DFT results

Formula & Case & Theory & Remark & Bader charge on O in the ground state [e] & Highest minus lowest initial-state O 1s core-level shift (CLS) among like atoms [eV] \\
\hline
α-cristobalite SiO2(101) with 4.9 single silanols per nm² & O atom (in C13H17HfO4; bonded to C and O; one of 2 alike) of the adsorbed product of the step O-Hf(MeCp)2(OMe)* + O3 → O-Hf(MeCp)(OMe)(MeCpO3)* (earlier: Hf(MeCp)2Me(OMe) binds at O-H and loses Me as CH4), coverage 0.61 per nm² & r2SCAN on r2SCAN+rVV10 geometries & the product may have lower forms & -0.55 & 0.25 \\